| formula | symmetry | theory | remark | RhAsS–RhAsSe mixing energy (Pmn21 endmembers as reference) [meV atom⁻¹] |
|---|---|---|---|---|
| Rh2As2SeS | No. 6 | DFT-LDA | doubtful: it includes the strain energy of another functional's geometry | 11.49 |
| Rh4As4SeS3 | Cm | PBEsol0 | doubtful: it includes the strain energy of another functional's geometry | 8.144 |